An O atom (bonded to 1 In and 2 Ga; 3.90 Å from the defect) at an O vacancy (charge +2; the missing O was bonded to 1 In and 1 Ga; nearest metals In at 2.4 Å, Ga at 2.5 Å, In at 3.0 Å, Ga at 3.3 Å and Zn at 3.3 Å) in low-density amorphous structure of InGaZnO4 at 4.75 grams per cubic centimetre was studied in r²SCAN (remark: not checked against measurements; a learned potential made the glass; includes a lasting rearrangement of the glass; without the cell's charged background, about 0.2 eV higher per unit of positive charge; with the core hole its sign may differ), where its initial-state contribution to the O 1s binding energy shift from the average over O atoms in the defect-free film equals 0.39 eV and its initial-state O 1s core-level binding energy shift relative to the same atom in the defect-free structure equals 0.29 eV.

Methanethiol adsorbed on TiN (100), bare (1.16 nm² supercell) was studied in transition-state theory on rev-vdW-DF2//r2SCAN+rVV10 (remark: not checked against measurements), where its Ea(molecular desorption, 250 °C) in the Arrhenius rate law equals 0.61 eV, its log10(k_des/s⁻¹) for molecular desorption at 150 °C equals 8.8, its log10(k_des/s⁻¹) for molecular desorption at 250 °C equals 10.2, its log10(k_des/s⁻¹) for molecular desorption at 350 °C equals 11.1 and its log10(k_des/s⁻¹) for molecular desorption at 450 °C equals 11.8.

Within ωB97M-V//ωB97X-D3(BJ), the gas-phase dissociation Zr(NEtMe)4⁺ → Zr(NEtMe)3 + NEtMe⁺ (rearranged) (remark: not checked against measurements) is found to have a ΔE of dissociation at 0 K of 2.34 eV.

the surface reaction PF2* → PF* + F* on the Si-terminated MnP-type RhSi(011) surface (axes b < a < c) was studied in RPBE//rev-vdW-DF2 (remark: not checked against measurements), where its reaction energy with each species adsorbed separately equals -1.13 eV.

Within DFT-LDA, rutile TiO2 ((100) film at +2% biaxial strain, space group Pnn2, the ideal rutile cell's axes) (remark: not checked against measurements; functionals disagree on how polar it is; undoped rutile TiO2 comes out much too soft) is found to have a polar displacement parallel to a averaged over titanium sites of 0.000 Å, an average polar displacement of Ti along b of 0.000 Å and an average c-axis polar displacement of titanium atoms of 0.043 Å.

Within r2SCAN+rVV10, a free-standing (011) film of 8 cation layers cut from polar orthorhombic (Pca21) ZrO2 (polar axis c, with 1 × (F⁻ added on the positive face and O replaced by F on the negative face) per 38 Å² cell) (remark: not checked against measurements) is found to have a cation layer 1–2 spacing change vs. bulk (layer 1 at the positive polar face) of -22.0 %, a cation layer 2–3 spacing change vs. bulk (layer 1 at the positive polar face) of 10.9 %, a cation layer 3–4 spacing change vs. bulk (layer 1 at the positive polar face) of -3.3 %, a cation layer 4–5 spacing change vs. bulk (layer 1 at the positive polar face) of 2.7 %, a cation layer 5–6 spacing change vs. bulk (layer 1 at the positive polar face) of -2.3 % and a cation layer 6–7 spacing change vs. bulk (layer 1 at the positive polar face) of 4.9 %.

SiGe (F-43m) with P replacing 3.12% of the Ge atoms (7.3×10²⁰ cm⁻³) (ordered-alloy model without spin-orbit coupling, periodic arrangement of neutral dopant atoms, undoped bulk r2SCAN cell dimensions) was studied in HSE06 on r2SCAN geometries (remark: not checked against measurements), where its shift of the valence band maximum on doping, referenced to the host atomic cores equals -0.058 eV, its fraction of spectral weight preserved at the valence band edge equals 98 %, its proportion of the VBM wavefunction residing on P equals 1.2 %, its CBM shift upon doping, with host-core alignment equals -0.076 eV, its spectral weight PKm(k) of the conduction band edge state equals 97 % and its proportion of the CBM wavefunction residing on P equals 3.8 %.

Within GGA-PBEsol, RuAl in Pm-3m (strained along the (100) plane normal, no lateral cell relaxation) (remark: the structure may change to another form before the highest stress; past the first instability in r2SCAN) is found to have a true stress at 63% elongation of 38.9 GPa.

Within r2SCAN+rVV10, the etch step (*O)2Si(OH)2 + HF(g) + HF(g) → (*O)SiF(OH)2 + *OH + HF(g) (HF breaking the Si-O back bond, with a second HF as the proton's relay) on α-quartz SiO2(0001) with 9.7 geminal silanols per nm² (1.44 nm² cell) (remark: the saddle covers only a later part of the step) is found to have a minimum possible magnitude of the TS imaginary frequency of 108 1/cm.

surface decomposition of SiHF3* to SiHF2* + F* on the Si termination of tetragonal-phase MoSi2(112) was studied in optB88-vdW//rev-vdW-DF2 (remark: the same calculation in rev-vdW-DF2 missed its lab check), where its intrinsic activation energy of the surface step, from the adsorbed reactant equals 0.84 eV and its Ea,app (from the gas-phase reactant) equals 0.55 eV.

Within LAK on r2SCAN geometries, an O atom (bonded to 1 In and 2 Ga; to 2 In and 2 Ga without the defect; 2.85 Å from the defect) at interstitial H (charge -1; as a hydroxyl; nearest metals In at 2.6 Å, In at 2.7 Å, Ga at 2.9 Å, Ga at 3.0 Å and Ga at 3.2 Å) in amorphous In-Ga oxide (In:Ga = 1:2) (remark: such values missed their lab check; a learned potential made the glass; metals trap two of the electrons, and in HSE06 such forms are almost never as stable as charge +1; includes a lasting rearrangement of the glass) is found to have a ¹⁷O quadrupolar coupling constant C_Q of 4.26 MHz.

polar orthorhombic (Pca21) HfO2 with Sr on 3.12% of the cation sites and compensating vacancies on 1.56% of the O sites (at zero stress, single quasirandom Hf31SrO63 supercell without domain walls, tensor axes: 1 long axis, 3 along P (P = 0 in fluorite)) was studied in r²SCAN (remark: not checked against measurements), where its piezoelectric charge constant d33 equals -1.6 pm/V, its piezoelectric charge constant d31 equals -3.5 pm/V, its piezoelectric charge constant d32 equals -2.3 pm/V, its piezoelectric charge constant d15 equals -3.6 pm/V, its piezoelectric charge constant d24 equals 5.8 pm/V and its effective piezoelectric coefficient d33,f of a clamped film along c equals -3.25 pm/V.

An O atom (bonded to 3 In; 3.48 Å from the defect) at interstitial H (charge +1; as a hydroxyl; nearest metals Zn at 2.4 Å, Zn at 2.4 Å, In at 2.5 Å, Zn at 2.8 Å and In at 2.9 Å) in a-In–Ga–Zn–O with cation ratio In:Ga:Zn = 5:1:6 was studied in LAK on r2SCAN geometries (remark: such values missed their lab check; a learned potential made the glass), where its ¹⁷O quadrupolar coupling constant C_Q equals 3.00 MHz.

Rh2Si in Pnma (off-stoichiometric, +0.2 at.% Rh) was studied in PBEsol + transition-state theory with r2SCAN vibrations (remark: the same calculation in r2SCAN missed its lab check on diffusion in compounds; a lower path may exist), where its diffusion activation energy Q of Rh in the c direction at 300 °C (net atomic transport, not tracer) equals 3.72 eV, its lg D of Rh parallel to c at 100 °C, mass-transport diffusivity rather than tracer diffusivity, D in cm² s⁻¹ equals -50.1, its lg D of Rh parallel to c at 300 °C, mass-transport diffusivity rather than tracer diffusivity, D in cm² s⁻¹ equals -32.5 and its lg D of Rh parallel to c at 400 °C, mass-transport diffusivity rather than tracer diffusivity, D in cm² s⁻¹ equals -27.6.

N2 on Si-precovered Mo(110) (16.9 Si/nm²) (surface cell area 1.12 nm²) was studied in rev-vdW-DF2 (remark: this method missed its lab check on clean surfaces), where its ΔE_ads (negative for stable adsorption) equals -0.13 eV.

Within ωB97X-D3(BJ), gaseous SiMe2Br2⁻ (doublet, anion of: dibromodimethylsilane) is found to have a Hirshfeld charge on Si of 0.15 e, a Hirshfeld partial charge on each Me ligand of -0.19 e, a per-atom Br Hirshfeld charge of -0.39 e, a Hirshfeld Nα − Nβ for the Si atom of 0.56, a Hirshfeld fragment spin population per methyl ligand of 0.05 and a Hirshfeld atomic spin population of each Br of 0.17.

the bcc Mo(110) / Pnma Rh2Si(010) junction (written bottom/top, 6:1 surface unit cells matched, mismatch strain up to 2.4%, each crystal twisted by 5° from the previous one (close-packed rows)) was studied in r²SCAN (remark: this method missed its lab check; an idealized interface), where its work of adhesion between lower Mo and upper Rh2Si equals 4.70 J/m².

N_O in amorphous In-Ga-Zn-O (In:Ga:Zn = 10:1:1) was studied in HSE06 (relaxed in HSE06) (remark: a learned potential made the glass; not checked against measurements, and a related check on crystals missed; the sites that gave a value needn't be typical), where its standard deviation over sites of the reaction energy for filling the O vacancy from ½N2 (charge 0 when empty, -1 when filled, Fermi level at the CBM) equals 0.49 eV.

Within PBE0-D3(BJ)/SMD//B3LYP-D4 with no outer waters, the aqueous equilibrium [Ga(H2O)6]³⁺ + C2H6O7P2²⁻ ⇌ [Ga(C2H6O7P2)(H2O)4]⁺ + 2 H2O (ligand, in any protonation state: 1-hydroxyethane-1,1-diphosphonate) (remark: the same calculation in ωB97M-V/SMD missed its lab check; the method's mean absolute error on like measurements is 8.8 log units) is found to have a common logarithm of the equilibrium binding constant at 25 °C of 26.0.

Within r2SCAN+rVV10//rev-vdW-DF2, solid Ir(C15H23Si2)(cod) (C15H23Si2 has SMILES C[Si](C)(C)c1cc([Si](C)(C)C)[c-]2ccccc12) (molecular crystal, space group P21/c, 4 formula units per primitive cell, hypothetical packing copied from the Co analogue) (remark: the same calculation in rev-vdW-DF2 missed its lab check on differences between like compounds) is found to have a vibrationless sublimation energy Δ_subE at 0 K of 141.7 kJ/mol and an estimated sublimation enthalpy ΔH_sub at 298 K (static ΔE_sub − 2RT) of 136.8 kJ/mol.

Within G0W0 from r2SCAN + r2SCAN relaxation energies, the point defect Mo_Ta in orthorhombic Ta3N5 (8f site, 6-fold N coordination, ⟨d⟩ = 2.09 Å) (remark: less sure for a partly filled d or f shell; a charge may not be stable; not converged with the cell's size; not checked against measurements) is found to have a (+1/0) defect level above the top of the valence band of 1.64 eV.

gaseous MoF2 (name: molybdenum difluoride) was studied in ωB97M-V//ωB97X-D3(BJ) (remark: a ground state's spin is unsure), where its Mo 4d weight in the excess-electron MO of the relaxed anion equals 82 %, its F 2p weight in the excess-electron MO of the relaxed anion equals 15 % and its RMS radius of the excess-electron orbital in the relaxed anion equals 1.2 Å.

A nearest-neighbor O_N–H_i pair in wurtzite GaN in P63mc (charge 0, Cs symmetry, local vibrational mode: the 3rd highest of 4) was studied in HSE06 at r2SCAN's lattice, where its harmonic vibrational frequency equals 1123 1/cm.

polar orthorhombic (Pca21) Hf0.5Zr0.5O2 with Ca on 6.25% of the cation sites and W on 6.25% of the cation sites (stress-free, one quasi-random Hf14Zr14Ca2W2O64 cell, uniform polarization reversal through the tetragonal structure) was studied in HSE06 on r2SCAN+rVV10 geometries, where its theoretical bandgap (at the transition state) equals 4.20 eV.